Relaxed structures from a DFT study of In on Al's site near the interface of amorphous Al2O3 on amorphous In3GaZn2O8

They can include metastable forms and reference structures, such as a clean host or a free molecule. Learned potentials proposed many of the starting structures, and made any amorphous part.

A periodic cell (Al51Ga10In31O158Zn20), relaxed in r2SCAN:
270
Lattice="11 0 0 0 11 0 0 0 26.1985" pbc="T T T"
O 7.544 9.46 0.247
O 0.335 10.054 0.205
In 8.255 3.51 0.379
In 2.557 3.74 0.632
O 5.549 7.144 0.626
Zn 6.936 0.226 0.812
Zn 3.602 0.331 0.773
O 9.221 5.181 1.006
Ga 5.735 5.255 1.042
O 5.975 3.189 1.146
In 3.473 7.444 1.112
In 9.4 9.097 1.08
O 1.316 7.723 1.168
O 3.855 5.208 1.415
In 0.09 6.018 1.412
Zn 0.053 2.419 1.617
O 9.186 2.24 1.71
O 3.275 9.668 1.742
O 3.293 2.031 1.91
Zn 1.339 9.706 1.957
O 1.038 3.982 2.262
O 5.853 0.107 2.431
O 9.443 7.488 2.416
O 0.867 0.791 2.559
O 8.857 10.513 2.574
Zn 8.457 5.721 2.713
In 5.337 2.118 2.79
O 6.524 5.623 2.757
O 3.943 7.258 3.172
Zn 4.135 5.181 3.415
Ga 10.332 0.095 3.502
Ga 2.343 1.538 3.472
Zn 8.871 2.727 3.534
O 0.57 6.511 3.621
O 0.249 9.441 3.636
In 4.287 9.453 3.573
O 7.164 1.964 3.94
O 9.443 4.504 4.014
Ga 10.194 7.735 4.128
O 4.712 3.516 4.206
O 6.159 8.924 4.21
In 7.272 10.7 4.154
O 3.548 0.366 4.279
In 0.649 4.436 4.314
Zn 2.313 7.121 4.291
O 10.043 1.497 4.609
In 6.422 6.886 4.57
O 2.661 5.287 4.814
O 1.77 2.576 4.885
O 8.543 7.132 5.024
O 2.953 8.71 5.231
Zn 1.188 9.492 5.379
In 6.32 2.871 5.633
O 8.838 10.161 5.593
O 6.854 4.988 5.677
O 10.851 8.104 5.907
Zn 4.316 0.495 6.048
O 6.348 0.495 5.992
In 8.962 5 6.06
In 3.15 3.892 6.181
O 0.113 4.845 6.309
O 5.179 6.937 6.277
In 9.174 1.041 6.484
Zn 1.187 1.595 6.53
O 4.511 2.372 6.611
O 8.149 2.951 6.743
In 8.876 8.414 6.868
O 1.209 10.66 6.866
Zn 0.392 6.573 7.068
In 3.89 8.242 7.134
Zn 5.88 5.481 7.32
O 10.63 1.962 7.546
O 4.314 10.289 7.61
O 2.118 2.87 7.735
O 9.367 6.432 7.658
O 1.788 7.762 7.886
O 7.175 8.752 8.039
In 6.44 10.764 8.013
O 4.168 4.735 8.056
Ga 0.929 9.475 8.217
O 8.365 0.558 8.397
In 3.996 2.557 8.691
In 7.803 2.787 8.847
O 10.174 9.154 8.783
O 5.956 1.731 8.902
O 6.834 4.817 8.909
In 0.388 3.063 9.094
O 4.377 8.021 9.25
Zn 8.629 5.612 9.251
O 9.462 3.879 9.711
Zn 2.258 7.523 9.841
In 3.934 10.115 9.836
O 1.792 9.671 9.851
O 3.242 1.079 9.953
In 4.772 5.25 10.027
In 6.566 8.173 9.974
In 9.275 0.101 10.192
O 6.054 10.224 10.24
Ga 10.139 8.064 10.34
O 10.846 1.397 10.415
O 1.797 3.804 10.423
O 8.496 7.194 10.421
Zn 1.497 0.49 10.642
O 4.592 3.289 10.695
O 0.516 6.934 10.657
Zn 5.963 1.729 10.888
O 7.968 1.713 10.873
O 3.181 6.349 11.092
O 6.006 6.453 11.164
O 9.831 9.523 11.515
Ga 2.976 2.83 11.576
In 9.287 2.972 11.85
In 1.4 5.367 11.923
O 3.743 9.542 11.967
Zn 7.871 6.344 12.149
O 2.108 1.347 12.31
In 4.505 7.483 12.315
O 10.843 4.062 12.518
Zn 5.625 10.371 12.549
O 5.34 1.27 12.621
O 6.297 8.555 12.59
O 8.038 4.518 12.679
O 2.904 4.144 12.87
O 10.01 1.438 13.307
Ga 9.888 8.932 13.295
O 8.698 7.518 13.487
In 2.382 9.479 13.515
Ga 0.829 1.507 13.586
O 0.599 8.388 13.728
O 3.397 7.64 14.01
Ga 5.939 2.111 14.118
O 0.879 5.723 14.129
O 5.736 3.964 14.16
Al 10.934 4.276 14.258
Al 7.57 4.25 14.363
Zn 3.893 4.476 14.38
In 7.156 8.552 14.542
O 6.336 10.496 14.501
O 1.294 10.96 14.514
O 7.705 2.431 14.592
O 0.957 2.919 14.742
O 9.287 9.912 14.732
Al 0.634 7.171 15.039
In 9.157 1.062 15.229
O 9.443 4.521 15.233
O 7.253 5.749 15.39
O 4.964 1.759 15.675
O 3.16 9.562 15.672
Al 3.633 7.645 15.843
O 4.039 5.801 15.889
O 5.544 7.784 15.909
In 4.908 10.749 15.897
O 10.157 7.383 15.969
Al 8.876 6.166 16.105
O 1.919 7.003 16.217
Al 1.725 10.575 16.219
O 2.962 3.605 16.302
Al 5.752 5.895 16.422
Al 1.263 2.676 16.515
Al 9.51 9.321 16.465
O 7.997 8.304 16.58
O 10.467 2.085 16.666
Al 2.321 5.269 16.661
O 2.141 1.155 16.816
Al 4.484 2.93 16.924
O 0.272 9.789 16.913
O 0.626 4.383 16.997
O 8.593 10.926 16.977
Al 9.79 3.64 17.231
O 5.734 4.179 17.203
Al 6.474 8.31 17.511
O 8.796 5.151 17.607
O 5.407 9.803 17.602
O 8.048 2.723 17.672
O 3.775 7.74 17.874
O 6.491 6.493 17.968
Al 7.263 4.255 18.106
Al 8.05 1.045 18.25
O 2.582 10.258 18.205
O 4.253 1.992 18.379
O 2.509 5.317 18.423
Al 4.002 9.329 18.516
Al 0.803 9.646 18.645
Al 2.558 1.128 18.692
O 1.443 2.588 18.728
Al 1.064 4.388 19.039
Al 2.643 6.952 18.97
O 6.562 0.585 19.133
O 10.198 3.515 19.093
O 1.295 8.04 19.175
O 10.109 9.13 19.245
O 6.849 8.572 19.267
O 0.02 5.787 19.424
O 0.803 0.233 19.535
O 9.336 0.936 19.474
Al 10.881 1.879 19.497
Al 7.162 6.815 19.651
O 7.443 4.696 19.828
Al 5.138 1.534 19.896
Al 9.4 5.044 19.874
Al 10.612 7.465 19.892
O 8.877 6.805 19.996
O 4.52 9.334 20.23
O 3.398 0.89 20.347
Al 6.405 10.019 20.266
Al 9.461 10.373 20.29
O 3.396 6.799 20.555
O 5.888 2.839 20.941
O 1.81 4.32 20.869
O 5.906 6.399 20.861
O 7.965 10.196 21.108
O 0.448 1.919 21.24
Al 6.11 4.643 21.291
Al 0.941 0.206 21.446
O 5.586 0.371 21.355
Al 4.81 7.766 21.351
Al 3.801 10.527 21.486
O 9.795 4.645 21.579
Al 2.906 5.502 21.631
O 0.106 7.46 21.609
O 2.086 9.861 21.554
O 10.42 10.395 21.741
Al 1.355 3.111 22.07
O 6.145 8.762 22.05
O 4.33 4.583 22.192
Al 6.486 1.699 22.279
Al 1.674 8.161 22.386
Al 0.059 5.766 22.481
O 3.575 8.247 22.616
O 8.148 2.279 22.677
Al 7.533 9.56 22.686
O 7.153 4.844 22.808
O 1.83 6.297 22.781
Al 8.796 4.083 22.942
O 2.741 2.414 22.991
O 0.592 4.043 23.307
O 3.979 10.934 23.29
O 0.991 0.43 23.437
Al 10.434 9.996 23.438
Al 4.121 3.404 23.499
O 8.965 8.897 23.495
O 7.014 0.079 23.588
O 5.567 2.392 23.672
O 9.777 5.882 23.74
Al 2.63 0.862 23.877
O 0.728 8.805 23.866
O 4.97 6.414 24.09
Al 8.497 1.471 24.248
Al 6.524 5.746 24.22
Al 4.105 7.882 24.233
Al 9.214 7.366 24.422
Al 5.394 10.785 24.361
O 9.807 0.315 24.571
O 9.313 3.356 24.586
O 7.517 7.1 24.845
O 5.333 9.086 24.849
Al 0.043 3.841 24.945
O 3.982 3.38 25.285
Al 0.51 0.6 25.358
O 2.778 8.013 25.365
O 2.332 0.606 25.555
Al 5.666 2.584 25.583
O 6.566 4.585 25.561
Al 0.989 8.39 25.628
O 7.437 1.775 25.655
O 5.166 0.76 25.831
O 10.237 7.742 25.806
Al 6.514 8.195 25.834
O 0.44 2.326 25.853
O 0.992 4.944 25.953

A periodic cell (Al51Ga10In31O158Zn20, charge -1, net moment 1 μB), relaxed in r2SCAN:
270
Lattice="11 0 0 0 11 0 0 0 26.1985" pbc="T T T"
O 7.545 9.475 0.236
O 0.339 10.063 0.204
In 8.216 3.525 0.423
O 5.527 7.159 0.608
In 2.554 3.739 0.651
Zn 6.973 0.246 0.831
Zn 3.615 0.333 0.789
O 9.225 5.191 0.99
Ga 5.721 5.27 1.044
O 5.97 3.185 1.144
In 3.455 7.454 1.118
In 9.395 9.102 1.094
O 1.302 7.728 1.164
O 3.847 5.218 1.41
In 0.096 6.012 1.448
Zn 0.04 2.416 1.641
O 9.17 2.245 1.713
O 3.27 9.666 1.739
O 3.284 2.037 1.905
Zn 1.335 9.72 1.968
O 1.028 3.982 2.271
O 5.846 0.122 2.409
O 9.44 7.489 2.417
O 0.856 0.785 2.559
O 8.846 10.536 2.554
O 6.527 5.63 2.736
Zn 8.457 5.731 2.709
In 5.324 2.123 2.8
O 3.929 7.258 3.171
Zn 4.129 5.2 3.422
Ga 10.313 0.089 3.519
Ga 2.332 1.54 3.47
Zn 8.862 2.741 3.544
O 0.565 6.513 3.624
O 0.233 9.438 3.63
In 4.277 9.453 3.582
O 7.157 1.973 3.936
O 9.439 4.52 4.008
Ga 10.188 7.735 4.136
In 7.256 10.706 4.147
O 4.71 3.537 4.197
O 6.165 8.919 4.162
O 3.555 0.381 4.26
In 0.644 4.434 4.33
Zn 2.307 7.129 4.314
O 10.051 1.519 4.596
In 6.42 6.891 4.572
O 2.65 5.295 4.815
O 1.772 2.584 4.878
O 8.541 7.14 5.025
O 2.954 8.725 5.229
Zn 1.182 9.492 5.374
In 6.313 2.883 5.632
O 8.854 10.17 5.553
O 6.844 5.002 5.673
O 10.853 8.106 5.908
Zn 4.293 0.507 6.048
O 6.326 0.483 5.97
In 8.954 5.013 6.064
In 3.155 3.913 6.189
O 0.104 4.847 6.321
O 5.18 6.97 6.284
In 9.17 1.052 6.464
Zn 1.196 1.59 6.514
O 4.507 2.381 6.601
O 8.152 2.963 6.725
In 8.873 8.432 6.866
O 1.224 10.661 6.856
Zn 0.387 6.577 7.084
In 3.89 8.271 7.153
Zn 5.875 5.507 7.319
O 10.639 1.932 7.538
O 4.286 10.323 7.625
O 2.121 2.866 7.716
O 9.367 6.452 7.658
O 1.792 7.772 7.884
O 7.173 8.769 8.044
In 6.42 10.774 7.997
O 4.177 4.741 8.06
Ga 0.941 9.486 8.215
O 8.35 0.566 8.36
In 3.99 2.572 8.691
In 7.792 2.789 8.829
O 10.181 9.18 8.79
O 5.945 1.738 8.869
O 6.845 4.825 8.901
In 0.393 3.055 9.069
Zn 8.635 5.626 9.25
O 4.367 8.073 9.286
O 9.466 3.879 9.675
Zn 2.301 7.517 9.825
O 1.794 9.69 9.853
In 3.926 10.152 9.874
O 3.219 1.126 10.005
In 4.846 5.216 10.037
In 6.578 8.225 9.999
In 9.273 0.074 10.141
O 6.045 10.287 10.232
Ga 10.179 8.066 10.34
O 10.815 1.409 10.413
O 1.85 3.743 10.379
O 8.526 7.217 10.419
O 0.553 6.919 10.623
Zn 1.449 0.469 10.665
O 4.642 3.266 10.699
O 7.963 1.686 10.844
Zn 5.975 1.634 10.864
O 3.219 6.309 11.066
O 6.038 6.476 11.161
Ga 3.017 2.733 11.544
O 9.878 9.53 11.518
In 9.301 2.946 11.778
In 1.447 5.307 11.828
O 3.735 9.555 12.013
Zn 7.896 6.363 12.123
O 2.088 1.294 12.324
In 4.498 7.499 12.274
O 10.871 4.025 12.422
O 5.27 1.289 12.617
O 8.034 4.515 12.584
O 6.281 8.582 12.576
Zn 5.562 10.39 12.683
O 2.891 4.056 12.848
O 10.007 1.439 13.3
Ga 9.92 8.966 13.289
O 8.707 7.553 13.494
Ga 0.833 1.453 13.608
In 2.462 9.485 13.64
O 0.631 8.388 13.723
O 0.925 5.668 14.047
O 3.429 7.538 14.007
Ga 5.821 2.219 14.066
O 5.706 4.067 14.097
Al 10.956 4.236 14.146
Al 7.568 4.252 14.264
Zn 3.868 4.662 14.267
O 7.624 2.451 14.542
In 7.114 8.496 14.534
O 6.428 10.46 14.497
O 1.303 10.958 14.582
O 0.906 2.888 14.748
O 9.418 9.934 14.797
Al 0.726 7.111 14.945
O 9.444 4.519 15.034
In 9.141 1.106 15.186
O 7.285 5.727 15.363
O 5.009 1.802 15.709
O 3.068 9.409 15.727
O 4.024 5.77 15.897
O 10.194 7.287 15.869
Al 3.625 7.65 15.859
O 5.599 7.691 15.94
Al 8.968 5.998 15.963
O 1.898 6.921 16.22
O 2.902 3.571 16.339
Al 9.724 9.005 16.303
Al 1.796 10.532 16.27
In 6.053 0.175 16.351
Al 5.755 5.867 16.369
Al 1.205 2.663 16.506
O 8.046 8.47 16.611
O 10.386 2.084 16.708
Al 2.312 5.229 16.693
O 8.068 0.352 16.857
O 2.031 1.15 16.892
Al 4.45 2.963 16.93
O 0.26 9.737 16.951
O 0.586 4.343 17.065
O 5.713 4.203 17.204
Al 9.777 3.609 17.392
O 8.872 5.184 17.543
Al 6.532 8.247 17.517
O 5.432 9.712 17.559
O 8.023 2.902 17.829
O 3.782 7.703 17.884
O 6.593 6.41 17.973
Al 7.243 4.475 18.105
O 2.555 10.259 18.233
Al 7.984 1.251 18.366
O 4.23 2.015 18.392
Al 3.994 9.332 18.426
O 2.505 5.301 18.455
Al 2.539 1.144 18.699
Al 0.796 9.641 18.686
O 1.429 2.589 18.836
Al 2.645 6.944 18.984
O 6.484 0.622 19.105
Al 1.068 4.382 19.088
O 10.188 3.513 19.198
O 1.295 8.027 19.194
O 6.845 8.531 19.281
O 10.117 9.117 19.299
O 9.327 0.934 19.454
O 0.019 5.782 19.465
O 0.763 0.22 19.59
Al 10.889 1.875 19.567
Al 7.189 6.807 19.718
Al 5.088 1.562 19.928
O 7.472 4.766 19.868
Al 10.629 7.464 19.935
Al 9.414 5.055 19.966
O 8.899 6.819 20.072
O 4.494 9.345 20.183
Al 6.362 9.987 20.274
Al 9.457 10.378 20.297
O 3.365 0.907 20.366
O 3.383 6.794 20.576
O 1.796 4.335 20.922
O 5.886 6.402 20.879
O 5.901 2.846 20.954
O 7.939 10.232 21.08
O 5.563 0.379 21.343
O 0.418 1.919 21.306
Al 6.101 4.648 21.322
Al 4.788 7.777 21.332
Al 0.919 0.204 21.497
Al 3.778 10.523 21.476
O 9.816 4.644 21.642
O 0.123 7.45 21.647
O 2.064 9.857 21.564
Al 2.905 5.51 21.67
O 10.382 10.413 21.774
O 6.139 8.79 21.989
Al 1.343 3.116 22.112
O 4.329 4.576 22.203
Al 6.489 1.68 22.302
Al 1.674 8.173 22.413
Al 0.079 5.77 22.543
O 3.581 8.275 22.612
O 8.147 2.298 22.693
Al 7.518 9.586 22.666
O 7.15 4.863 22.826
O 1.85 6.313 22.834
O 2.737 2.417 23.006
Al 8.789 4.106 22.984
O 3.969 10.937 23.283
O 0.607 4.059 23.357
O 0.994 0.429 23.453
Al 4.117 3.404 23.515
O 8.935 8.905 23.488
Al 10.406 9.999 23.467
O 6.982 0.09 23.555
O 5.563 2.396 23.676
O 9.767 5.891 23.773
Al 2.632 0.865 23.892
O 0.712 8.816 23.875
O 4.953 6.422 24.065
Al 6.504 5.761 24.235
Al 4.096 7.892 24.234
Al 8.538 1.537 24.276
Al 9.193 7.38 24.435
Al 5.383 10.793 24.358
O 9.804 0.331 24.585
O 9.312 3.357 24.607
O 7.497 7.115 24.846
O 5.336 9.091 24.826
Al 0.039 3.85 24.99
O 3.979 3.385 25.293
Al 0.517 0.605 25.378
O 2.769 8.033 25.359
O 2.338 0.617 25.568
Al 5.656 2.576 25.59
O 6.554 4.601 25.567
Al 0.977 8.402 25.639
O 7.435 1.785 25.653
O 5.159 0.764 25.822
O 10.219 7.774 25.801
Al 6.506 8.217 25.841
O 0.433 2.328 25.871
O 0.995 4.958 25.974

A periodic cell (Al51Ga10In31O158Zn20), relaxed in r2SCAN:
270
Lattice="11 0 0 0 11 0 0 0 26.1985" pbc="T T T"
O 7.537 9.468 0.249
O 0.332 10.061 0.217
In 8.233 3.513 0.405
In 2.551 3.74 0.643
O 5.536 7.154 0.626
Zn 6.939 0.232 0.821
Zn 3.603 0.331 0.783
O 9.222 5.18 1.008
Ga 5.726 5.263 1.048
In 3.463 7.449 1.116
In 9.391 9.103 1.091
O 5.97 3.187 1.152
O 1.31 7.726 1.173
O 3.848 5.213 1.416
In 0.087 6.021 1.435
Zn 0.043 2.424 1.633
O 9.176 2.24 1.717
O 3.27 9.667 1.746
O 3.287 2.036 1.908
Zn 1.335 9.714 1.965
O 1.032 3.983 2.276
O 5.842 0.114 2.427
O 9.436 7.49 2.421
O 0.859 0.791 2.559
O 8.845 10.524 2.568
Zn 8.452 5.727 2.715
In 5.326 2.121 2.797
O 6.521 5.628 2.754
O 3.935 7.258 3.175
Zn 4.121 5.189 3.418
Ga 10.32 0.098 3.502
Ga 2.333 1.545 3.467
Zn 8.862 2.738 3.54
O 0.562 6.517 3.629
O 0.234 9.443 3.632
In 4.28 9.457 3.578
O 7.156 1.972 3.938
O 9.436 4.514 4.016
Ga 10.183 7.739 4.134
In 7.259 10.703 4.149
O 4.705 3.529 4.201
O 6.156 8.922 4.189
O 3.541 0.376 4.268
In 0.642 4.44 4.325
Zn 2.307 7.129 4.3
O 10.043 1.507 4.599
In 6.413 6.89 4.57
O 2.652 5.296 4.82
O 1.766 2.585 4.877
O 8.532 7.138 5.026
O 2.95 8.721 5.226
Zn 1.18 9.492 5.371
In 6.311 2.88 5.63
O 8.833 10.164 5.574
O 6.842 4.999 5.675
O 10.841 8.111 5.908
Zn 4.292 0.509 6.044
O 6.324 0.488 5.969
In 8.952 5.009 6.064
In 3.15 3.903 6.183
O 0.103 4.851 6.317
O 5.175 6.962 6.282
In 9.167 1.047 6.466
Zn 1.184 1.594 6.51
O 4.507 2.381 6.602
O 8.144 2.958 6.726
In 8.864 8.424 6.869
O 1.206 10.665 6.85
Zn 0.384 6.58 7.072
In 3.888 8.269 7.141
Zn 5.868 5.497 7.317
O 10.628 1.953 7.529
O 4.285 10.316 7.61
O 2.118 2.86 7.712
O 9.361 6.445 7.656
O 1.79 7.774 7.868
O 7.167 8.76 8.047
In 6.419 10.768 7.989
O 4.17 4.74 8.057
Ga 0.934 9.485 8.206
O 8.35 0.555 8.36
In 3.986 2.568 8.69
In 7.788 2.785 8.829
O 10.176 9.175 8.778
O 5.946 1.735 8.863
O 6.839 4.82 8.897
In 0.391 3.049 9.074
Zn 8.629 5.618 9.251
O 4.362 8.071 9.267
O 9.458 3.871 9.669
Zn 2.291 7.522 9.816
O 1.79 9.68 9.839
In 3.925 10.142 9.863
O 3.226 1.109 9.986
In 4.832 5.21 10.036
In 6.569 8.225 10.004
In 9.279 0.079 10.136
O 6.044 10.284 10.204
Ga 10.167 8.065 10.33
O 10.83 1.391 10.393
O 1.852 3.748 10.368
O 8.513 7.218 10.405
O 0.538 6.916 10.597
Zn 1.466 0.463 10.661
O 4.634 3.26 10.69
O 7.963 1.677 10.835
Zn 5.97 1.613 10.855
O 3.209 6.316 11.049
O 6.024 6.477 11.143
Ga 3.013 2.747 11.549
O 9.856 9.533 11.498
In 9.279 2.946 11.79
In 1.438 5.315 11.821
O 3.725 9.552 11.999
Zn 7.891 6.37 12.117
O 2.09 1.304 12.313
In 4.489 7.493 12.274
O 10.867 4.016 12.396
O 5.267 1.285 12.606
O 8.009 4.519 12.557
O 6.272 8.583 12.554
Zn 5.537 10.385 12.699
O 2.893 4.077 12.838
O 10.003 1.432 13.282
Ga 9.91 8.981 13.28
O 8.695 7.571 13.469
Ga 0.828 1.457 13.598
In 2.457 9.487 13.637
O 0.621 8.396 13.697
O 0.904 5.684 14.003
O 3.42 7.542 13.998
Ga 5.819 2.219 14.056
O 5.697 4.066 14.081
Al 10.947 4.244 14.121
Al 7.558 4.261 14.246
Zn 3.854 4.642 14.289
O 7.626 2.455 14.506
In 7.104 8.492 14.53
O 6.407 10.449 14.494
O 1.302 10.964 14.572
O 0.902 2.9 14.727
O 9.411 9.943 14.787
Al 0.716 7.116 14.922
O 9.429 4.535 14.986
In 9.135 1.114 15.178
O 7.276 5.741 15.34
O 5.008 1.804 15.698
O 3.058 9.41 15.717
O 10.181 7.293 15.842
O 4.02 5.777 15.896
Al 8.963 5.995 15.943
Al 3.616 7.651 15.858
O 5.592 7.698 15.934
O 1.885 6.915 16.197
O 2.903 3.578 16.316
Al 9.717 9.01 16.294
Al 1.791 10.537 16.267
In 6.042 0.173 16.35
Al 5.752 5.873 16.364
Al 1.198 2.669 16.486
O 8.038 8.48 16.601
O 10.379 2.092 16.687
Al 2.304 5.231 16.693
O 8.057 0.361 16.846
O 2.024 1.158 16.882
Al 4.45 2.967 16.92
O 0.254 9.739 16.942
O 0.583 4.341 17.056
O 5.716 4.205 17.19
Al 9.775 3.604 17.404
O 8.867 5.177 17.517
Al 6.529 8.252 17.516
O 5.425 9.712 17.558
O 8.022 2.901 17.834
O 3.768 7.706 17.877
O 6.593 6.413 17.966
Al 7.242 4.476 18.099
O 2.549 10.264 18.22
Al 7.98 1.248 18.364
O 4.228 2.019 18.381
Al 3.986 9.333 18.427
O 2.5 5.301 18.452
Al 2.536 1.148 18.691
Al 0.789 9.639 18.679
O 1.425 2.587 18.839
Al 2.642 6.943 18.986
O 6.481 0.62 19.105
Al 1.069 4.379 19.095
O 10.185 3.511 19.203
O 1.293 8.027 19.193
O 6.843 8.532 19.28
O 10.113 9.113 19.294
O 9.325 0.93 19.448
O 0.017 5.778 19.469
O 0.76 0.215 19.591
Al 10.887 1.872 19.572
Al 7.189 6.807 19.716
Al 5.085 1.565 19.92
O 7.471 4.769 19.863
Al 10.628 7.462 19.937
Al 9.413 5.054 19.978
O 8.899 6.818 20.075
O 4.492 9.345 20.184
Al 6.361 9.988 20.274
Al 9.455 10.373 20.295
O 3.368 0.905 20.355
O 3.383 6.792 20.575
O 5.894 2.852 20.949
O 1.8 4.332 20.923
O 5.888 6.405 20.881
O 7.938 10.231 21.082
O 5.563 0.383 21.348
O 0.417 1.913 21.31
Al 6.099 4.652 21.321
Al 4.787 7.779 21.329
Al 0.915 0.197 21.493
Al 3.779 10.528 21.474
O 0.125 7.447 21.649
O 2.068 9.859 21.573
O 9.812 4.64 21.653
Al 2.906 5.509 21.672
O 10.38 10.405 21.773
O 6.134 8.793 21.995
Al 1.347 3.111 22.111
O 4.33 4.579 22.212
Al 6.479 1.691 22.291
Al 1.675 8.167 22.415
Al 0.081 5.766 22.549
O 3.581 8.264 22.616
O 8.14 2.287 22.692
Al 7.523 9.579 22.666
O 7.15 4.854 22.829
O 1.851 6.31 22.837
O 2.738 2.406 23.008
Al 8.782 4.081 22.983
O 3.97 10.931 23.287
O 0.615 4.054 23.357
O 0.984 0.422 23.461
Al 4.114 3.398 23.517
O 8.937 8.897 23.494
Al 10.409 9.993 23.466
O 6.998 0.086 23.573
O 5.562 2.391 23.68
O 9.787 5.886 23.793
Al 2.627 0.853 23.89
O 0.712 8.809 23.882
O 4.957 6.418 24.095
Al 6.51 5.753 24.239
Al 4.098 7.888 24.236
Al 8.502 1.487 24.266
Al 9.2 7.374 24.44
Al 5.384 10.789 24.359
O 9.796 0.317 24.593
O 9.309 3.35 24.608
O 5.337 9.087 24.833
O 7.505 7.105 24.855
Al 0.034 3.852 24.982
O 3.979 3.38 25.298
Al 0.508 0.604 25.376
O 2.773 8.032 25.368
O 2.33 0.609 25.569
Al 5.656 2.577 25.593
O 6.559 4.593 25.575
Al 0.98 8.4 25.642
O 7.428 1.776 25.662
O 5.159 0.757 25.831
O 10.222 7.765 25.817
Al 6.506 8.206 25.84
O 0.438 2.331 25.872
O 0.99 4.955 25.979
